Simulation summary

Ru2ScSb (space group Fm-3m, #225) by r²SCAN+rVV10 -> net magnetization 0.00 μB per atom
CH2N2 (space group Fdd2, #43) by HSE06 -> theoretical minimum direct band gap 7.01 eV